Simulation summary

| Crystal | Space group | System | Method | Remark | Result |
|---|---|---|---|---|---|
| N_O defect in a-In-Zn-O (In/Zn = 1/5) | - | - | r²SCAN | a learned potential made the glass; not checked against measurements, and a related check on crystals missed | transition energy E(+1/-1), standard deviation over sites 0.18 eV; standard deviation of ε(+1/-1) − E$_{VBM}$ across sites 0.21 eV |
| decomposition of surface-bound H$_{2}$O to OH* and H* on Ru/Si-terminated CsCl-type RuSi (110) | - | - | harmonic transition-state theory on r2SCAN+rVV10//rev-vdW-DF2 | the same calculation in rev-vdW-DF2 missed its lab check on barriers | log10 of the forward rate coefficient in s⁻¹ at 200 °C 2.7; log10 of the forward rate coefficient in s⁻¹ at 300 °C 4.3; log10 of the forward rate coefficient in s⁻¹ at 400 °C 5.4; 300 °C reverse rate constant per site at unit coverages, log10(k/s⁻¹) 2.7; log10 of the reaction probability per incident gas molecule at 300 °C -6.1 |
| hcp Ru (10-12)[1-210] symmetric tilt grain boundary containing B | - | 1 solute atom per 0.69 nm² | PBEsol | only its sign in r2SCAN was checked against measurements | free-surface minus interface segregation energy per solute atom (Rice-Wang, negative = embrittling), with the most stable site on either fracture surface -1.07 eV |
| perfect crystal of bcc Mo | - | uniaxial tensile strain perpendicular to (321) at 0 K, no Poisson contraction or shear, minimal cell precluding slip, positive in tension | RPBE | - | σ$_{n}$ at ε = 18% 35.7 GPa; σ$_{n}$ at ε = 21% 37.5 GPa; σ$_{n}$ at ε = 24% 38.7 GPa; σ$_{n}$ at ε = 27% 39.4 GPa; σ$_{n}$ at ε = 30% 39.7 GPa; σ$_{n}$ at ε = 33% 39.8 GPa |
| amorphous-phase InGaZnO$_{4}$ | - | O atom (bonded to 2 In and 1 Ga; 2.57 Å from the defect) at interstitial H (charge -1; as H on metal; nearest metals In at 1.9 Å, In at 2.0 Å, Ga at 3.2 Å, Ga at 3.3 Å and Ga at 3.4 Å) | HSE06 on r2SCAN geometries | such values missed their lab check; a learned potential made the glass; usually not the lowest form at this charge; includes a lasting rearrangement of the glass; the sign means little, as η is near 1 | oxygen-17 quadrupolar coupling C_Q -2.42 MHz |
| aqueous reaction CH3C(O)OOH + H16Si10 (SMILES [SiH2]1[SiH]2[SiH2][SiH]3[SiH2][SiH]1[SiH2][SiH]([SiH2]2)[SiH2]3) → CH3COOH + H16OSi10 (SMILES O[Si]12[SiH2][SiH]3[SiH2][SiH]([SiH2][SiH]([SiH2]3)[SiH2]1)[SiH2]2) | - | pure water as a continuum only, non-dissociated solutes at 1 mol/L | ωB97M-V/C-PCM//B3LYP-D4 | checked against only a few measurements | G(products) − G(reactants) at 25 °C -393.7 kJ/mol |
| aqueous cleavage of the Si-O bond of Si(OSiH3)2(SiH3)-OSiH3 (a cluster model of silicon's native oxide) by OH⁻ | - | extra explicit waters: 3, etchant: 1 M, mechanism: associative | ωB97M-V/SMD//B3LYP-D4 | this method missed its lab check | ΔG of the reactant complex vs. separated reactants (25 °C) 40.9 kJ/mol; Gibbs energy of activation Δ‡G for TS1 measured from the isolated reactants (formation of the Si-O bond, 25 °C) 41.4 kJ/mol; ΔG of the adduct intermediate with respect to the separate reactants at 25 °C 0.7 kJ/mol; ΔG of TS2 vs. separated reactants (Si–O cleavage, 25 °C) 23.2 kJ/mol; Gibbs energy ΔG of the post-reactive complex relative to the reactants at infinite separation (25 °C) -10.7 kJ/mol |
| beta-silicon nitride | - | $\mathrm{C_{Si}}$-$\mathrm{C_{N}}$ complex, charge 0, spin 1/2, on the N site with 3 Si at a mean 1.73 Å, about Cs symmetry, nucleus: Si with 3 N at 1.73 to 1.75 Å and 1 C at 1.86 Å, 1.86 Å from the atom with the most spin | r2SCAN on HSE06 geometries | - | Voronoi spin population of the atom 0.013 electrons |
| 4H-silicon carbide | P6$_{3}$mc | point defect $\mathrm{Br_{C}}$, 4H, hexagonal carbon site, +3 charge state, defect density 1e20 cm⁻³, electron-phonon scattering neglected, relaxation time approximation at 300 K | r2SCAN + T-matrix and Boltzmann transport | this method missed its lab check on dopants that give free carriers; the defect's scattering is probably a little low | vibrational frequency below which modes carry 50% of the phonon heat flux 2.4 THz; cutoff phonon mean free path for 50% accumulation of κ$_{lat}$ 1600 nm |
| carbon (C) | Fd-3m | C PKA, T = 0 K, 184 atoms, CN = 4 (C), initial velocity along [-1 -0.32 -0.49], 54° off the PKA→bonded neighbor vector, impact parameter b = 0.4 Å to C 2.9 Å ahead | r2SCAN molecular dynamics | - | max. KE of any other atom (E$_{PKA}$ = 11.9 eV) 1.7 eV; max. KE of any other atom (E$_{PKA}$ = 17.2 eV) 2.3 eV; max. KE of any other atom (E$_{PKA}$ = 20.6 eV) 1.7 eV; max. KE of any other atom (E$_{PKA}$ = 24.8 eV) 3.5 eV; max. KE of any other atom (E$_{PKA}$ = 29.7 eV) 4.5 eV; max. KE of any other atom (E$_{PKA}$ = 35.7 eV) 8.2 eV |
| Al vacancy on Al-terminated D513 Cu2Al3(0001) | - | without surface reconstruction | PBEsol + transition-state theory with r2SCAN vibrations | the same calculation in r2SCAN missed its lab check on pure metals' adatoms; another, rearranged cut of this plane is lower; this ideal face wouldn't be stable in equilibrium | decimal logarithm of the defect diffusivity in cm²/s at 300 °C -6.6; log10 of the surface mass-transport diffusivity δD (cm³/s) at 100 °C, stoichiometric crystal -35.4; log10 of the surface mass-transport diffusivity δD (cm³/s) at 300 °C, stoichiometric crystal -26.1; log10 of the surface mass-transport diffusivity δD (cm³/s) at 400 °C, stoichiometric crystal -23.5 |
| O-site vacancy in amorphous quaternary In–Ga–Zn–O, In:Ga:Zn = 1:1:4 | - | mean over samples, Fermi level at the conduction band minimum, against ½O$_{2}$ | DD-PBE0 | a learned potential made the glass; not checked against measurements | defect formation energy at the lowest-energy site, q = +2 3.01 eV; defect formation energy at the lowest-energy site, q = 0 2.55 eV |
| gas-phase dissociative ionization e⁻ + HfCl3(OMe) → HfCl2(OMe)⁺ + Cl + 2 e⁻ | - | - | B2GP-PLYP-D3(BJ)//ωB97X-D3(BJ) | not checked against measurements | thermochemical onset at 0 K 12.41 eV |
| gaseous SrF2⁺ | - | doublet, cation of: strontium difluoride | ωB97X-D3(BJ) | - | distance between the central Sr atom and a coordinating F atom 2.213 Å; bond angle ∠(F–Sr–F) 52 ° |
| vitreous HfO$_{2}$ | - | reaction Hf-O + H2O → Hf-OH + H-O of one molecule with one Hf-O bond, lowest located in a site search for this bond type | rev-vdW-DF2 on r2SCAN+rVV10 geometries | the same calculation in r2SCAN+rVV10 missed its lab check on reaction energies; a learned potential made the glass; the search is unsure in glasses with a metal; the attacked bond doesn't fully break | net reaction energy E$_{rxn}$ (reference: molecule in vacuum and empty glass matrix, negative values favorable) -1.09 eV |
| Fe + Sn system (two neutral atoms in free space) | - | lowest state found, E(AB) − E(A) − E(B) | scalar-relativistic Hartree-Fock | not checked against measurements | interatomic potential at 2.2 Å 0.683 eV |
| aluminum arsenide (AlAs) | F-43m | [111] tensile deformation with full transverse and shear relaxation | r²SCAN | - | interatomic distance of the most elongated Al-As neighbor pair at 12.5% strain in tension 2.709 Å; interatomic distance of the most elongated Al-As neighbor pair at 15% strain in tension 2.787 Å; interatomic distance of the most elongated Al-As neighbor pair at 17.5% strain in tension 2.881 Å; interatomic distance of the most elongated Al-As neighbor pair at 18.8% strain in tension 2.932 Å; interatomic distance of the most elongated Al-As neighbor pair at 20% strain in tension 2.987 Å |
| the reaction CH2NCH* → CH2* + HCN* on Ni/Si-terminated NiSi(010) (axes b < a < c) | - | - | RPBE//rev-vdW-DF2 | not checked against measurements | energy of reaction with all species adsorbed separately -0.41 eV |
| the gas-phase dissociative ionization e⁻ + BCl(NH3) → B(NH3) + Cl⁺ + 2 e⁻ | - | - | PBE0-D3(BJ)//ωB97X-D3(BJ) | not checked against measurements | thermochemical onset at 0 K 17.86 eV |
| diamond cubic silicon | Fd-3m | $\mathrm{F_{i}}$-$\mathrm{Sn_{Si}}$ complex, charge 0, spin 1/2, about Cs symmetry, nucleus: Si with 4 Si at 2.36 Å, 4.45 Å from the atom with the most spin, mean of 3 alike | DD-PBE0 on HSE06 geometries | this charge is never the stable one; probably depends on the cell's size; the isotropic part lacks core polarization | isotropic part of the ²⁹Si hyperfine tensor -31.5 MHz; ²⁹Si dipolar hyperfine coupling T (A∥ = a$_{iso}$ + 2T) 0.22 MHz |
| hydroxylated w-ZnO(0001) with a bridging OH coverage of 5.6 nm⁻² | - | C atom (in C6H6N; bonded to H and 2 C; one of 5 alike) of the adsorbed product of the step OH* + aniline → NHPh* + H2O, adsorbed at an areal density of 0.92/nm² | HSE06 ΔSCF on r2SCAN+rVV10 geometries | not checked against measurements; the slab has an unscreened polarization field; the product may have lower forms | core-level C 1s binding-energy shift (relative to C bonded to H and 2 C in gaseous aniline, 1.39 and 1.40 Å from its heavy neighbours) -2.41 eV |
| the gas-phase ion-pair formation e⁻ + Ir(C4H6) → Ir⁻ + 1,3-C4H6⁺ + e⁻ | - | ligand: butadiene | CCSD(T)//ωB97X-D3(BJ) | not checked against measurements; some of this molecule's thresholds have a large triples correction | thermochemical onset at 0 K 9.66 eV |
| added Au atom in a-Si:H (H content 10 at.%) | - | lowest-energy site per supercell, averaged over supercells | r²SCAN | not checked against measurements; a learned potential made the glass | trap level E$_{t}$ − E$_{v}$ (-1/+1) 0.47 eV |
| InCl3 adsorbed on amorphous Al2O3 with 7.2 OH per nm² | - | coverage 0.90 per nm², intact | r2SCAN+rVV10 | one small patch, and a learned potential made the glass; the surface is metastable, as it has a lower form; a bond of the surface opens | adsorbate net charge from Bader analysis -0.20 e; vacuum level shift upon adsorption 1.09 eV |
| solid Zr(C6H6NO)2(NMe2)2 (C6H6NO has SMILES Cc1cccc([O-])n1) | - | hypothetical molecular crystal isostructural with its titanium counterpart, space group P-1, 2 formula units per primitive cell | r2SCAN+rVV10//rev-vdW-DF2 | the same calculation in rev-vdW-DF2 missed its lab check on differences between like compounds | sublimation energy excluding zero-point and thermal contributions 139.9 kJ/mol; enthalpy of sublimation at 298 K, estimated as the static sublimation energy minus 2RT 134.9 kJ/mol |
| a shorted capacitor of polar (Pca21) HfO2 (001) between V(110) electrodes | - | 8 cation planes thick, bcc V strained to fit the film, abrupt single-domain model, polarization counted from cubic fluorite | PBEsol with a finer k-mesh on r2SCAN+rVV10 geometries | the same calculation in r2SCAN+rVV10 missed its lab check; includes any change in the interface's bonding | electron barrier change ΔΦ$_{n}$ upon polarization switching (away from the electrode minus toward it) 0.29 eV |
| monoclinic (P21/c) ZrO2 with Zn on 3.12% of the cation sites and compensating vacancies on 1.56% of the O sites | - | stress-free, one quasi-random Zr31ZnO63 cell | r2SCAN+rVV10 | - | mean Z* of Zn 2.48 e; mean Z* of Zr 5.28 e; mean Z* of O -2.64 e |
| one Cu interstitial in carbon-doped oxide (SiCOH) with a methyl-to-Si ratio of 1/3 | - | charge state q = 0, arithmetic mean over cells | PBEsol on r2SCAN geometries | not checked against measurements; the glass is a bond-switching model | effective migration barrier over 10 Å, measured from the lowest site 0.42 eV |
| gaseous Si(OH)3(OMe) | - | name: trihydroxy(methoxy)silane | ωB97X-D3(BJ) | - | Hirshfeld charge on Si 0.57 e; Hirshfeld (stockholder) charge on each hydroxo group -0.14 e; Hirshfeld charge on the methoxy ligand -0.15 e |
| clean Si-terminated YSi(110) surface (CrB-type structure) | - | as-cut spacing of 0.60 Å from the top layer to the (Si) layer below, primitive surface cell | r2SCAN + Boltzmann transport | this method missed its lab check on pure metals | surface diffuseness 1 − p (0 = fully specular) 0.585; excess resistivity × film thickness per surface, thick-film limit, mean over current directions 17.50 μΩ cm nm; dρ/d(1/t) per surface in the thick-film limit, J ∥ [001] 1.52 μΩ cm nm; dρ/d(1/t) per surface in the thick-film limit, J ∥ [1-10] 33.52 μΩ cm nm; fraction of drift momentum lost in electron scattering, 1 - p, before relaxation (0 if specular) 0.584; surface-scattering contribution to the resistivity–thickness product per surface, thick-film limit, for fully diffuse scattering (p = 0) 29.92 μΩ cm nm |
| bare W(110) | - | reaction Hf(NMe2)4 → C8H23HfN4* + H* (by C-H scission; Hf(NMe2)4 = tetrakis(dimethylamido)hafnium) at a full inhibitor layer of methanesulfonic acid (bound by MeSO3H → CH3SO3* + ½ H2; 6.1 per nm²), less one molecule per cell,, 1.48 nm² cell | rev-vdW-DF2//r2SCAN+rVV10 | not checked against measurements; a lower path may exist; an unconfirmed saddle; the inhibitors move aside, over an unknown barrier | E$_{TS}$ − E(separated reactants) 1.15 eV; change in transition-state energy on inhibition, inhibited minus uninhibited, most favourable site on each surface 4.19 eV |
| N(CH3)2 adsorbed on Si-terminated NiSi2(111) | - | - | r2SCAN+rVV10//rev-vdW-DF2 | the same calculation in rev-vdW-DF2 missed its lab check | ΔE$_{form}$ with CH$_{4}$, NH$_{3}$ and H$_{2}$ gases as the energy reference 1.00 eV |